Calculated properties

Formula  Space group  System  Method  E_form [eV/atom]  expt.
YNi4Zn  Cmmm  -  r²SCAN  -0.35  -
BiSbO₂S  Pnma  -  r2SCAN+D4  -1.00  -
monoclinic lithium metavanadate  C2/c  -  r2SCAN+U  -2.41  -
La₂Ir  R3̄m  -  r²SCAN  -0.69  -
Cs₂BeSiH₆  P3m1  -  r²SCAN  -0.24  -
TiP  R-3m  no spin  r²SCAN  -1.28  TiP (hexagonal, P63/mmc): formation enthalpy -283 kJ/mol (298 K)
Mg2SnSiP4  I-4  -  r²SCAN  -0.47  -
YMgWO₅  Pbam  -  r²SCAN  -2.97  -
TmMoO4Br  C2/m  -  r²SCAN  -2.65  -
Ta₅C₃N₃  C2/m  -  PBEsol  -0.86  -
Ta₃Os  Pm3̄n  -  r²SCAN  -0.37  -
Bi₂Mn₄O₁₇  P1̄  -  r2SCAN+rVV10  -1.18  -
ZnBe₄Te₅  Cmc2₁  -  r²SCAN  -0.47  -
irarsite (IrAsS)  P2₁3  -  r2SCAN+rVV10  -0.71  -
BeCN2  Cmc21  -  r2SCAN+rVV10  -0.65  -
HgCdIn₆Ge₆Sb₂O₂₈  C2/m  -  r²SCAN  -1.71  -
Al₂SiS  I4̄2d  -  r²SCAN  -0.44  -
TaRu3  P-6m2  -  r²SCAN  0.04  -
Y2PdGa  P21/m  -  r²SCAN  -0.80  -
CrB-type ThCo  -  -  r²SCAN  -0.17  -
RbK₂BiSe₃  P2₁3  -  r2SCAN+rVV10  -1.14  -
Ta₂Be₁₇  R3̄m  -  r²SCAN  -0.20  -
Ni2B  I4/mcm  -  r²SCAN  -0.29  formation enthalpy -63.8 kJ/mol (tetragonal, 298 K)
NiPtP₄  P2₁/c  -  r²SCAN  -0.59  -
Nd(HF)(BF₄)₂F  P2₁/m  -  r²SCAN  -3.27  -
Rb₂LiGe₃As  P2₁3  -  HSE06  -0.29  -
Na₂Ir₂O₇  I4₁md  -  r²SCAN  -0.95  -
InSb31O48  P1  -  r2SCANh  -1.39  -
TlScO₃  R3̄  -  HSE06  -2.11  -
LiBaCuTe₂  Fddd  -  r²SCAN  -1.17  -
RhIr(CN)₄  I4/m  -  r2SCAN+rVV10  0.32  -
Nb2W2O11  C2/m  -  r2SCAN+rVV10  -2.55  -